Calculated properties

1. Hf2CN (I41/amd): GGA-PBEsol volume 11.8 Å³/atom
2. B20 PtAl, germanium on the aluminum site (GeAl), 1 in 16: HSE substitution energy 1.53 eV